Simulation summary

Formula & Symmetry & Functional & Average high-frequency dielectric constant & Directionally averaged long-wavelength refractive index \\
\hline
Pb2WO5 & C2/c & r2SCAN meta-GGA & 6.963 & 2.639 \\